First-principles data

We ran harmonic transition-state theory on RPBE//rev-vdW-DF2 on RhCl(PF3)(a) → RhCl(a) + PF3(a) on nitrogen-precovered rhodium (111) at 6.0 N nm⁻² (slab cell with a surface area of 1.01 nm²) (remark: the layer has a lower arrangement that the search missed) and found that its log10 of the forward rate constant in s⁻¹ (200 °C) is -2.8, its log10 of the forward rate constant in s⁻¹ (300 °C) is -0.1 and its log10 of the forward rate constant in s⁻¹ (400 °C) is 1.7.
We ran harmonic transition-state theory on RPBE//rev-vdW-DF2 on the formation of HI* and OH* from H2O* and I* on the Si-terminated (011) facet of PtSi (unit cell with b < a < c) and found that its log10 of the forward rate constant in s⁻¹ (200 °C, per site at unit coverages) is 7.3, its log10 of the forward rate constant in s⁻¹ (300 °C, per site at unit coverages) is 8.2, its log10 of the forward rate constant in s⁻¹ (400 °C, per site at unit coverages) is 8.8 and its log10 of the backward rate constant in s⁻¹ (300 °C, per site at unit coverages) is 9.3.
We ran harmonic transition-state theory on RPBE//rev-vdW-DF2 on the formation of Hhfac* and NH2NH* from hfac* and N2H4* on Ru(0001) (Hhfac: hexafluoroacetylacetone (enol), hfac: hexafluoroacetylacetonate) (remark: a lower minimum lies just before the saddle) and found that its log10 of the forward rate constant in s⁻¹ (200 °C, per site at unit coverages) is 9.6, its log10 of the forward rate constant in s⁻¹ (300 °C, per site at unit coverages) is 10.0 and its log10 of the forward rate constant in s⁻¹ (400 °C, per site at unit coverages) is 10.4.
When the reaction Mo((CH3)3CN)2* + O* → Mo(CH3C(CH2)(CH3)N)((CH3)3CN)* + OH* on Mo(110) is calculated with harmonic transition-state theory on rev-vdW-DF2 (remark: this method missed its lab check on barriers; a ligand is bound by another atom than usual), the log10 of the forward rate constant in s⁻¹ (200 °C, per site at unit coverages) is -0.4, the log10 of the forward rate constant in s⁻¹ (300 °C, per site at unit coverages) is 1.9, the log10 of the forward rate constant in s⁻¹ (400 °C, per site at unit coverages) is 3.5 and the log10 of the backward rate constant in s⁻¹ (300 °C, per site at unit coverages) is 5.7.
When the elementary step CHOH* + * → CH* + OH* on Si-terminated TiSi2(111) in the C54 phase is calculated with harmonic transition-state theory on r²SCAN+rVV10//rev-vdW-DF2 (remark: the same calculation in rev-vdW-DF2 missed its lab check on barriers), the log10 of the forward rate constant in s⁻¹ (200 °C) is 8.9, the log10 of the forward rate constant in s⁻¹ (300 °C) is 9.7, the log10 of the forward rate constant in s⁻¹ (400 °C) is 10.2 and the log10 of the backward rate constant in s⁻¹ (300 °C, per site at unit coverages) is -5.8.
When the reaction ring-C6* → chain-C6* on Al-terminated θ-CuAl2(001) (chain-C6: a chain of bare carbon atoms, ring-C6: a ring of bare carbon atoms) is calculated with harmonic transition-state theory on r²SCAN+rVV10//rev-vdW-DF2 (remark: the same calculation in rev-vdW-DF2 missed its lab check on barriers; the surface itself rearranges), the log10 of the forward rate constant in s⁻¹ (200 °C) is 0.8, the log10 of the forward rate constant in s⁻¹ (300 °C) is 3.1 and the log10 of the forward rate constant in s⁻¹ (400 °C) is 4.7.
We ran harmonic transition-state theory on optB88-vdW//rev-vdW-DF2 on *SiCl3N(CH3)2 → *N(CH3)2 + *SiCl3 on the Si-terminated (111) facet of CoSi2 (remark: the same calculation in rev-vdW-DF2 missed its lab check on barriers; only an estimate, as no saddle converged) and found that its log10 of the forward rate constant in s⁻¹ (200 °C) is -1.7, its log10 of the forward rate constant in s⁻¹ (300 °C) is 0.6, its log10 of the forward rate constant in s⁻¹ (400 °C) is 2.2, its log10 of the backward rate constant in s⁻¹ (300 °C, per site at unit coverages) is -4.0 and its log10 of the reaction probability per collision from the gas (300 °C) is -10.7.
When the dissociation of adsorbed Co(PF3) into adsorbed Co and adsorbed PF3 on the mixed Al/Co-terminated CoAl(110) surface is calculated with harmonic transition-state theory on RPBE//rev-vdW-DF2 (remark: the saddle has no imaginary mode on a rigid slab; an earlier saddle may be higher; the saddle is mainly another motion than the bond's breaking), the log10 of the forward rate constant in s⁻¹ (200 °C) is 13.0, the log10 of the forward rate constant in s⁻¹ (300 °C) is 13.1 and the log10 of the forward rate constant in s⁻¹ (400 °C) is 13.1.
When MoOCl3* dissociation to MoOCl2* and Cl* on the Mo/N termination of β-Mo2N(001) is calculated with harmonic transition-state theory on r²SCAN+rVV10//rev-vdW-DF2 (remark: the same calculation in rev-vdW-DF2 missed its lab check on barriers; may include the slab's own magnetism; it probably has a faster way to split), the log10 of the forward rate constant in s⁻¹ (200 °C) is 10.8, the log10 of the forward rate constant in s⁻¹ (300 °C) is 11.2, the log10 of the forward rate constant in s⁻¹ (400 °C) is 11.5, the log10 of the backward rate constant in s⁻¹ (300 °C, per site at unit coverages) is 12.1 and the log10 of the reaction probability per collision from the gas (300 °C) is 0.0.
We ran harmonic transition-state theory on r²SCAN+rVV10//rev-vdW-DF2 on the reaction AlH2Br* → AlHBr* + H* on W(110) (remark: the same calculation in rev-vdW-DF2 missed its lab check on barriers) and found that its log10 of the forward rate constant in s⁻¹ (200 °C) is 13.0, its log10 of the forward rate constant in s⁻¹ (300 °C) is 13.0, its log10 of the forward rate constant in s⁻¹ (400 °C) is 13.0, its log10 of the backward rate constant in s⁻¹ (300 °C, per site at unit coverages) is 10.8 and its log10 of the reaction probability per collision from the gas (300 °C) is 0.0.
We ran harmonic transition-state theory on RPBE//rev-vdW-DF2 on the elementary step Ta(CH3O)3(NH2)* → Ta(CH3O)3(NH)* + H* on the N-terminated (10-11) surface of ε-phase TaN (remark: a stray imaginary mode, so a lower structure may lie near) and found that its log10 of the forward rate constant in s⁻¹ (200 °C) is 4.3, its log10 of the forward rate constant in s⁻¹ (300 °C) is 5.9, its log10 of the forward rate constant in s⁻¹ (400 °C) is 7.1 and its log10 of the backward rate constant in s⁻¹ (300 °C, per site at unit coverages) is -0.6.
When Al(N(CH3)2)(C2H5)2* → Al(C2H5)2* + N(CH3)2* on the Al-terminated Al3Ta(110) surface is calculated with harmonic transition-state theory on optB88-vdW//rev-vdW-DF2 (remark: the same calculation in rev-vdW-DF2 missed its lab check on barriers), the log10 of the forward rate constant in s⁻¹ (200 °C) is 4.7, the log10 of the forward rate constant in s⁻¹ (300 °C) is 6.2, the log10 of the forward rate constant in s⁻¹ (400 °C) is 7.3, the log10 of the backward rate constant in s⁻¹ (300 °C, per site at unit coverages) is 7.6 and the log10 of the reaction probability per collision from the gas (300 °C) is 0.0.
When the reaction Ir(acac)3* → Ir(CH3C(O)CC(CH3)O)(acac)2* + H* on Ir(111) precovered with 15.5 Si per nm² (1.61 nm² cell, acac: acetylacetonate) is calculated with harmonic transition-state theory on RPBE//rev-vdW-DF2 (remark: the reactant is unbound in this method, so this means little), the log10 of the forward rate constant in s⁻¹ (200 °C) is -16.5, the log10 of the forward rate constant in s⁻¹ (300 °C) is -11.8 and the log10 of the forward rate constant in s⁻¹ (400 °C) is -8.5.
When SiI3CH2CHCH2* dissociation into CH2CHCH2* and SiI3* on the Co/Si-terminated CoSi(100) surface is calculated with harmonic transition-state theory on rev-vdW-DF2 (remark: this method missed its lab check on barriers; a lower path, on which other bonds change too, may exist), the log10 of the forward rate constant in s⁻¹ (200 °C) is 2.7, the log10 of the forward rate constant in s⁻¹ (300 °C) is 4.7, the log10 of the forward rate constant in s⁻¹ (400 °C) is 6.0, the log10 of the backward rate constant in s⁻¹ (300 °C, per site at unit coverages) is -6.9 and the log10 of the reaction probability per collision from the gas (300 °C) is 0.0.
When the reaction CH2NCH2* → CH2N* + CH2* on Si-terminated NiSi2(111) is calculated with harmonic transition-state theory on RPBE//rev-vdW-DF2, the log10 of the forward rate constant in s⁻¹ (200 °C) is 2.6, the log10 of the forward rate constant in s⁻¹ (300 °C) is 4.7, the log10 of the forward rate constant in s⁻¹ (400 °C) is 6.2 and the log10 of the backward rate constant in s⁻¹ (300 °C, per site at unit coverages) is 3.3.
We ran harmonic transition-state theory on r²SCAN+rVV10//rev-vdW-DF2 on the elementary step CHNC* → CH* + CN* on Si-terminated IrSi(011) (b < a < c setting) (remark: the same calculation in rev-vdW-DF2 missed its lab check on barriers) and found that its log10 of the forward rate constant in s⁻¹ (200 °C) is 2.2, its log10 of the forward rate constant in s⁻¹ (300 °C) is 4.1, its log10 of the forward rate constant in s⁻¹ (400 °C) is 5.4 and its log10 of the backward rate constant in s⁻¹ (300 °C, per site at unit coverages) is 6.6.
We ran harmonic transition-state theory on optB88-vdW//rev-vdW-DF2 on the splitting of surface-bound CH3CH2CH2 into surface-bound CH3CH2CH and one hydrogen adatom on the nickel/silicon-terminated (010) face of NiSi (b the shortest axis, c the longest) (remark: the same calculation in rev-vdW-DF2 missed its lab check on barriers) and found that its log10 of the forward rate constant in s⁻¹ (200 °C) is 0.8, its log10 of the forward rate constant in s⁻¹ (300 °C) is 3.0, its log10 of the forward rate constant in s⁻¹ (400 °C) is 4.5 and its log10 of the backward rate constant in s⁻¹ (300 °C, per site at unit coverages) is 1.6.
When Al(CH2CHCH2)(CH3)* dissociation into Al(CH3)* and CH2CHCH2* on the Al/Ni-terminated NiAl(110) surface is calculated with harmonic transition-state theory on RPBE//rev-vdW-DF2 (remark: no saddle was found on the path), the log10 of the forward rate constant in s⁻¹ (200 °C) is 7.7, the log10 of the forward rate constant in s⁻¹ (300 °C) is 8.6, the log10 of the forward rate constant in s⁻¹ (400 °C) is 9.2 and the log10 of the backward rate constant in s⁻¹ (300 °C, per site at unit coverages) is 9.4.
When the reaction AlH(CH3)Cl* → Al(CH3)Cl* + H* on Al-terminated γ-TiAl(110) is calculated with harmonic transition-state theory on optB88-vdW//rev-vdW-DF2 (remark: the same calculation in rev-vdW-DF2 missed its lab check on barriers), the log10 of the forward rate constant in s⁻¹ (200 °C) is 12.9, the log10 of the forward rate constant in s⁻¹ (300 °C) is 13.0, the log10 of the forward rate constant in s⁻¹ (400 °C) is 13.1, the log10 of the backward rate constant in s⁻¹ (300 °C, per site at unit coverages) is 8.8 and the log10 of the reaction probability per collision from the gas (300 °C) is 0.0.
When the reaction Al(CH3)3Cl* + Cu* → Al(CH3)2Cl* + Cu(CH3)* on Cu(111) is calculated with harmonic transition-state theory on RPBE//rev-vdW-DF2 (remark: the saddle is only one stage's, and another may be higher; DFT didn't follow the whole path), the log10 of the forward rate constant in s⁻¹ (200 °C, per site at unit coverages) is 13.0, the log10 of the forward rate constant in s⁻¹ (300 °C, per site at unit coverages) is 12.9 and the log10 of the forward rate constant in s⁻¹ (400 °C, per site at unit coverages) is 12.8.